DFT results

Within r²SCAN0, Ru<sub>2</sub>VSi (No. 225) is found to have a spin moment of V of 1.08 μB.